Computed values

At the r2SCAN+rVV10 level, SnO2(101)/BaWO4(101) shows a work of separation of 0.90 J m⁻², a shortest film–substrate distance of 2.09 Å and an interface dipole barrier of 2.42 eV. At the HSE06 with spin–orbit coupling level, Hg0.0625Zn0.9375Se0.5Te0.5/Al0.75Ga0.25As0.6875Sb0.3125 on InP(110) (remark: this method failed a lab check: barrier for electrons) shows a conduction band lineup (Al0.75Ga0.25As0.6875Sb0.3125 measured from Hg0.0625Zn0.9375Se0.5Te0.5) of 0.295 eV.